Simulation summary

At the PBEsol level, a (11-20) slab of wurtzite cadmium sulfide (6.3 Å slab) (remark: doubtful: it includes the strain energy of another functional's geometry) shows a surface energy σ of 0.45 J m-2.